DFT results

When NiAgCu12Ge2 [Imm2] (-2.4% biaxial strain in the (001) plane) is calculated with PET-OMat-S (machine-learned potential), the elastic strain energy is 8.143 meV atom⁻¹ and the average in-plane stress (tensile positive) is -4.598 GPa.
We ran TASK on CaPb2Te3 [Immm] (on the lattice of CaSn2Te3) (remark: doubtful) and found that its effective mass of electrons is 0.17 m₀.
We ran DFT-r2SCAN on Ti2Co4GaAl [P4/mmm, tetragonal] (P4/mmm order with 100% unlike pairs) and found that its cell length a is 4.104 Å, its length of lattice vector c is 5.780 Å, its theoretical density is 7.304 g/cm^3 and its mean NN distance is 2.507 Å.
We ran DFT-r2SCAN on Cu4BeZnGe2Se6Te2 [Pm, monoclinic] (-0.8% biaxial strain in the (001) plane) and found that its average volume per atom is 22.1 A^3/atom.
When K2PuCl6 [C2/m] is calculated with DFT-HSE06 (remark: doubtful), the effective mass of electrons is 8.61 m₀.
When C10H16N2O3S4 [C2/c, monoclinic] is calculated with HSE06+D3(BJ) (remark: without LO-TO splitting), the maximum zone-center phonon frequency (no LO-TO splitting) is 3385 1/cm.
We ran r2SCAN+rVV10 on Ge2Si2C [Imm2, orthorhombic] (at 4 GPa) and found that its N(E) within ~0.2 eV of EF is 0.071 states/eV per atom.
We ran DFT-r2SCAN on Ba2In2O5 [Ima2] (-2% uniaxial strain along [010]) (remark: doubtful) and found that its directional harmonic mean hole mass ⟨1/mh*⟩⁻¹ is 0.692 m₀.
We ran r2SCAN-L on V5RhIn2 [P-4m2, tetragonal] (+4.5% shear strain between [100] and [001]) and found that its N(E) within ~0.2 eV of EF is 0.726 states/eV per atom.
We ran PBE0-1/3+SOC on Cd2Hg2STe3 [P3m1] (+0.5% biaxial strain in the (0001) plane) and found that its calculated Eg is 1.08 eV.
We ran DFT-PBEsol on La2Cu2S5 [P4_2/m, tetragonal] (remark: without LO-TO splitting) and found that its maximum zone-center phonon frequency (no LO-TO splitting) is 325 1/cm.
We ran rev-vdW-DF2 on MnPdPtO6 [P312, trigonal] and found that its largest local magnetic moment (spin contribution) is 2.742 μ_B.
We ran CHGNet 0.3.0 (machine-learned potential) on LiAgVF6 [P312] and found that its average volume per atom is 13.0 A^3/atom.
When Cu4ZrSnS6 [Cm, monoclinic] is calculated with DFT-r2SCAN, the average volume per atom is 19.9 A^3/atom.
When NbRhCo4 [F-43m, cubic] (spins up-up-down-down) is calculated with DFT-r2SCAN, the N(E) within ~0.2 eV of EF is 1.273 states/eV per atom and the largest local magnetic moment (spin contribution) is 1.211 μ_B.
We ran DFT-r2SCAN on Bi2TeO6 [Cmce, orthorhombic] (-3% biaxial strain in the (100) plane) and found that its cell length a is 5.495 Å, its b-axis length is 16.15 Å, its length of lattice vector c is 5.225 Å, its theoretical density is 9.189 g/cm^3, its mean NN distance is 2.052 Å and its distance from oxygen to the closest atom in its first coordination shell is 1.856 Å.